- Hf2 S2 Se4 Zr1, neutral Hf vacancy (V(Hf)) in a sheet, simulation box of 27 atoms: DFT-PBEsol (remark: doubtful: the cell, or its vacuum, may be too small for this result) IP 5.86 eV
- strontium magnesium arsenide SrMg₂As₂ (P3̄m1, trigonal), (112̄0) surface plane, slab thickness = 4.4 Å: HISS computed electronic band gap 2.24 eV
- ZrCoGa₂ intermetallic (Cmcm, orthorhombic), (010) surface plane, slab thickness = 9.4 Å: DFT-r2SCAN vacuum work function 3.61 eV
- strontium calcium gallium silicide SrCaGaSi (Amm2, orthorhombic), W incorporated on the Ca sublattice (W(Ca)), substitution level 1/7: DFT-HSE06 density of states within about 0.4 eV of the Fermi energy 0.361 states/eV per atom
- RuPt₉Pd₂ intermetallic (P4/mmm, tetragonal), Cu incorporated on the Pt sublattice (Cu(Pt)) (site 1 of 4), substitution level 1/18: PET-MAD-S 1.6 (machine-learned potential) substitutional energy -0.36 eV
- scandium hafnium nitride ScHf₄N₄ (I4/m, tetragonal): DFT-PBEsol elastic stiffness constant C33 506.6 GPa, elastic stiffness constant C44 127.2 GPa, Poisson's ratio νH in the Hill approximation 0.238, longitudinal wave speed cL in a polycrystal 5.895 km/s, aggregate shear-wave velocity VS 3.458 km/s, Debye temperature from elastic wave velocities 489.6 K
- zirconium telluride ZrTe₃ (P2₁/m, monoclinic): DFT (LDA) (remark: doubtful: it includes the strain energy of another functional's geometry) formation energy per atom -0.71 eV per atom
- cesium magnesium iodide CsMgI₃ (P6₃/mmc, hexagonal), Br incorporated on the I sublattice (Br(I)), substitution level 1/18: M06-SX computed largest Eg near the Fermi energy 4.424 eV, computed E_LUMO − E_HOMO 4.424 eV; vs expt.: undoped CsMgI3 (CsNiCl3 type, P63/mmc): band gap = 4.8 eV (approximate value)
- Pt₅PdCu₆ intermetallic (P2/m, monoclinic), (001) surface plane, slab thickness = 13.0 Å: HSE12s computed electronic band gap 0.00 eV
- indium manganese zirconium selenide In₂MnZr₂Se₆ (C2/m, monoclinic), (010) surface plane, slab thickness = 11.3 Å: DFT-HSE06 CBM depth below vacuum 4.34 eV
- 1T-TiTe2 (P-3m1): r²SCAN+rVV10 density of states within about 0.2 eV of the Fermi energy 0.426 states/eV per atom, avg. Fermi velocity vF 4.058 10⁵ m/s
- copper aluminum gallium telluride Cu₃AlGa₂Te₆ (P31m, trigonal): SCAN density of states within about 0.4 eV of the Fermi energy 0.232 states/eV per atom
- At4 Cd1 Sn1 (P2₁/m, monoclinic): r²SCAN+rVV10 computed electronic band gap 1.21 eV
- niobium indium gallium carbide Nb₄InGaC₂ (P6̄m2, hexagonal), neutral In vacancy (V(In)), vs. pure elements, 32 atoms/cell: rev-vdW-DF2 (remark: doubtful: it includes the strain energy of another functional's geometry) E_f 2.23 eV
- As4 Ga2 In3 Sb1(010) surface (Cm, monoclinic), slab thickness = 4.2 Å: PET-OMat-S (machine-learned potential) surface energy per unit area 0.37 J m-2
- Ca₂Zn₃Ga₄Al intermetallic (P4̄m2, tetragonal), neutral Zn vacancy (V(Zn)) (5-fold site), simulation box of 40 atoms: DFT-PBEsol density of states within about 0.4 eV of the Fermi energy 0.322 states/eV per atom
- La₃Y₂Sn₃ intermetallic (P6₃/mcm, hexagonal), neutral La on the Y site (La(Y)), vs. pure elements, 32 atoms/cell: MACE-MPA-0 (machine-learned potential) E_f 0.15 eV
- Ti3Zn2N (P4132), (001) surface, 5.1 Å film: HISS computed electronic band gap 0.00 eV
- AuZn (P213), (001) surface, 7.5 Å film: HISS+SOC (remark: doubtful) density of states within about 0.2 eV of the Fermi energy 0.242 states/eV per atom
- CrCdO6I (P312), neutral Cr interstitial, 27-atom cell: DFT-HSE06 (remark: not the ground state) computed largest Eg near the Fermi energy 1.757 eV, computed E_LUMO − E_HOMO 1.072 eV, total spin moment per cell 9 μB, maximum atom-resolved spin moment 2.546 μB
- Mg1 Pb3 S2 Se1 Te1 (I4mm, tetragonal): PET-OMat-S (machine-learned potential) average volume per atom 28.7 Å3/atom
- ScTiSnN (P63mc), neutral Ti vacancy, 32-atom cell, from the pure elements: DFT (LDA) (remark: doubtful: it includes the strain energy of another functional's geometry) E_f 2.90 eV
- NbFe2In (Fm-3m), (110) surface, 8.6 Å film: PET-OMat-S (machine-learned potential) surface energy per unit area 1.78 J m-2
- ilmenite-type ZnGeO₃(101̄1) surface (R3̄, rhombohedral), slab thickness = 8.2 Å: rigid-ion Morse (force field) surface energy per unit area 1.88 J m-2
- strontium iron cobalt oxide Sr₃Fe₂CoO₉ (P3̄m1, trigonal), Ta incorporated on the Sr sublattice (Ta(Sr)) (site 1 of 2), substitution level 1/9: DFT-HSE06 maximum atom-resolved spin moment 3.449 μB
- zirconium niobium carbide Zr₂Nb₂C₃ (C2/m, monoclinic), (001) surface plane, slab thickness = 10.7 Å: DFT (LDA) density of states within about 0.2 eV of the Fermi energy 0.664 states/eV per atom
- Ti4CN3 (Cmmm), F substituting for N (site 1 of 2), 16.7% F: mBEEF density of states within about 0.4 eV of the Fermi energy 0.319 states/eV per atom
- Mg2 Se1 Te1(112̄0) surface (R3m, rhombohedral), slab thickness = 6.6 Å: DFT-HSE06 IP 6.23 eV
- TaIr intermetallic (Pmma, orthorhombic): HISS density of states within about 0.4 eV of the Fermi energy 0.592 states/eV per atom
- Ir₃PtAl₄ intermetallic (P4/mmm, tetragonal): PET-MAD-S 1.6 (machine-learned potential) GH 71.63 GPa, isotropic Young's modulus in the Voigt–Reuss–Hill (VRH) scheme 191.0 GPa, elastic stiffness constant C11 328.4 GPa, elastic stiffness constant C12 100.7 GPa, elastic stiffness constant C13 179.1 GPa, elastic stiffness constant C33 187.3 GPa
- Sc₄Mo₄Cr₁₅Co intermetallic (R3m, rhombohedral): SCAN density of states within about 0.4 eV of the Fermi energy 0.868 states/eV per atom
- Hf1 S4 Se4 Sn3 (Cm, monoclinic): r²SCAN+D3(BJ) me* 0.44 m0